Simulation summary

When Al<sub>2</sub>InSc<sub>3</sub>N<sub>6</sub> (P3m1, No. 156) is calculated with LDA (VWN), the electron effective mass is 0.39 m_0.
We ran PBE on ordered Sc<sub>0.5</sub>Al<sub>0.5</sub>N (P-3m1, No. 164) and found that its lattice parameter along the a axis is 3.046 Å, its lattice constant c is 14.93 Å, its volumetric mass density is 4.149 g cm⁻³ and its avg. NN distance r<sub>NN</sub> is 2.143 Å.